Simulation summary

We ran r²SCAN+rVV10 with dielectric-dependent hybrid r²SCAN band edges on F-43m CuI(100) on F-43m CdS(100), fit 2 (remark: not checked against measurements) and found that its valence offset (film less substrate) is 1.74 eV and its conduction offset (film less substrate) is 2.08 eV. When a tetragonal BaWO4(001)/orthorhombic Sb2S3(100) junction is calculated with r²SCAN+rVV10 with HSE06 band edges, the valence offset (film less substrate) is -2.35 eV and the conduction offset (film less substrate) is 2.08 eV.